Calculated properties

formula & symmetry & system & functional & result \\
\hline
monoclinic RuNiSi2 & #4 & +1.6% uniaxial strain along [001] & PBEsol & longest Si–neighbour distance in the first coordination sphere 2.923 angstrom; average strain perpendicular to the loading direction -0.488 % \\
hexagonal cadmium(II) sulfide & - & +4.5% shear strain between [11-20] and [0001] & PBE & wavenumber of the lowest-lying optical phonon at the Brillouin zone centre (negative if imaginary) 43.72 cm-1 \\
trigonal EuMg2Bi2 & #164 & - & PBEsol & ΔEf -0.59 eV per atom \\
pyrochlore yttrium zirconate & - & - & r2SCAN & volume 13.1 A^3/atom \\